DFT results

Crystal, System, Theory, Remark, Quadrupole coupling C_Q of ¹⁷O [MHz]
amorphous InGaZnO4 of low density (5.53 g/cm³), "O atom (bonded to 1 Ga and 2 Zn; 2.93 Å from the defect) at interstitial H (charge -1; as H on metal; nearest metals Zn at 1.7 Å, In at 1.9 Å, Ga at 3.1 Å, Ga at 3.4 Å and Zn at 3.4 Å)", HSE06 on r2SCAN geometries, such values missed their lab check; a learned potential made the glass; usually not the lowest form at this charge, 4.68